Relaxed structures from a DFT study of the gas-phase protolysis Al(C2H5)F2 + HF → AlF3 + C2H6

They can include metastable forms and fragments. Learned potentials proposed many of the starting structures.

The reactants' complex (1 Al, 2 C, 3 F and 6 H atoms, singlet), relaxed in ωB97X-D3(BJ):
12
pbc="F F F"
Al -0.557 0.03 -1.236
C 0.689 0.802 0.022
H 0.297 1.781 0.352
H 1.628 1.037 -0.512
C 0.981 -0.099 1.233
H 1.398 -1.071 0.924
H 0.067 -0.311 1.812
H 1.703 0.36 1.929
F -1.204 0.88 -2.502
F -0.596 -1.653 -1.442
F -2.256 -0.421 -0.17
H -2.151 -1.337 -0.409
